Calculated properties

| crystal | symmetry | case | theory | remark | result | experimental value |
|---|---|---|---|---|---|---|
| PtSi | C2/m | - | PBEsol | without LO-TO splitting | highest phonon wavenumber at q = 0 (without LO–TO splitting) 356 1/cm | - |
| Sn2Cd2Se3Te | Pm | on the lattice of Zn2Cd2Se3Te | AM05 | - | average DOS within approximately ±0.2 eV of the Fermi level 0.070 states/eV per atom | - |
| MgCdZn₅Se₇ | R3m | - | r2SCAN+D3(BJ) | - | calculated bandgap energy 1.6 eV | - |
| CuAg | Pmmn | - | HSE06 | - | min. optical phonon freq. at Γ (imag. as negative) 67.22 1/cm | - |
| ordered Zn₀.₅Cd₀.₅Te | Pmc2₁ | - | HSE06 | - | formation energy per atom -0.6 eV per atom | - |
| CoMnO₃ | R-3 | - | HSE06 | - | net magnetization 0.0 μ_B/atom | saturation moment per atom 0.14 μB (ilmenite, approximate, per formula unit) |
| Ru2NiAl2 | I4mm | - | r²SCAN | - | volume 13 Å^3/atom | - |
| BaCaIr₂Ge₆ | Amm2 | at 3 GPa | SG4 | - | volume 19 Å^3/atom | - |
| Al₃InAsBi₃ | Pmm2 | - | SevenNet-l3i5 (machine-learned potential) | - | G_H 12.13 GPa; modulus of elasticity (Hill average) 33.06 GPa; maximum phonon frequency at Γ (simulation cell) 271.6 1/cm; enthalpy of mixing ΔH_mix from the Pmm2 end members Al₄AsBi₃ and In₄AsBi₃ 11.53 meV/atom; ν_VRH 0.363; polycrystalline longitudinal sound velocity 3.153 km s⁻¹ | - |
| MgHfPtZn | F-43m | -1.5% biaxial strain in the (001) plane | HSE06 | - | volume 17 Å^3/atom | - |
| Ta₂NbCN₂ | Pm | - | r2SCAN+SOC | - | volume 12 Å^3/atom | - |
| Ga₂AlSb₂As | Imm2 | - | r²SCAN | - | harmonic average of the effective mass of holes over crystal directions 0.135 m_0 | - |
| Hf2ZnGa5 | Cmmm | - | PBEsol | - | average DOS within approximately ±0.2 eV of the Fermi level 0.429 states/eV per atom | - |
| Ta₈MnMo | P-1 | at 5 GPa | HSE06 | - | calculated bandgap energy 0.0 eV | - |
| Y₅ScC₄ | C2/m | - | PBEsol | - | B_0 59 GPa | - |
| LuNa₂GaS₄ | I-4 | - | PET-OMat-S (machine-learned potential) | - | elastic stiffness coefficient c44 13.46 GPa; ν_VRH 0.374; polycrystalline longitudinal sound velocity 3.515 km s⁻¹; v_t (polycrystal) 1.579 km s⁻¹; elastic Debye temperature θ_D 177.8 K | - |